Q: What does DFT-PBEsol give for Te-site Cl (ClTe) in Ti3Te (space group P1) (site fraction 1/8)?
A: The substitution energy is 0.6 eV.

Q: What does r²SCAN+rVV10 give for cotunnite-type MnF2 (remark: not the ground state)?
A: The net moment is 1.7 μB/atom.

Q: What does vdW-DF3-opt2 give for the (100) surface of AgGa2AsSe2 (space group I-4m2) (4.0 Å film) (remark: doubtful: the gap is so narrow that the bands may be crossed or inverted)?
A: The calculated band gap is 0.1 eV.

Task: estimate the DFT (LDA) result for Hg substituting for Al in MgAl2O4 (space group Cmcm) (1 in 12).
Answer: net spin moment of the cell 1 μB and largest spin moment on one atom 0.248 μB

Task: estimate the DFT-r2SCAN result for Si-site Ge (GeSi) in Ti4Si2CN (space group P-3m1) (site fraction 1/8).
Answer: lattice constant a 3.017 Å, lattice constant c 12.80 Å, mean distance from the doped site to its 12 nearest neighbours 2.854 Å and change in volume per atom 0.484 %

Q: What does HSE12 give for Zr2Co3Si4 (space group Cmce)?
A: The density of states within about 0.4 eV of the Fermi level is 0.312 states/eV per atom.

Task: estimate the DFT-PBEsol result for the SrAl2Te4 (1 0 0) surface (space group I422) (8.2 Å thick film).
Answer: surface energy 0.2 J/m2

Q: What does DFT-HSE06 give for the Pd5Ag3 (1 1 0) surface (space group Fmmm) (6.8 Å thick film)?
A: The work function is 4.9 eV.

Q: What does DFT-r2SCAN give for Ag-site Ni (NiAg) in PtAgCu2 (space group P4/mmm) (site fraction 1/8)?
A: The substitution energy is 0.5 eV.

Task: estimate the DFT-PBEsol result for Sc-site W (WSc) (next to 4 Ga, 3 Pd and 1 Rh) in Sc4RhPdGa2 (space group R-3m) (site fraction 1/16).
Answer: density of states within about 0.4 eV of the Fermi level 0.643 states/eV per atom

Q: What does DFT-r2SCAN give for a neutral Mg vacancy (VMg) (next to 10 Mg and 2 Zn) in Mg5Zn (space group R32) (48-atom supercell) (remark: doubtful)?
A: The density of states within about 0.4 eV of the Fermi level is 0.312 states/eV per atom.

Task: estimate the r²SCAN+D4+SOC result for the In2SbSe (1 1 0) surface (space group P4/mmm) (14.8 Å thick film).
Answer: density of states within about 0.2 eV of the Fermi level 0.261 states/eV per atom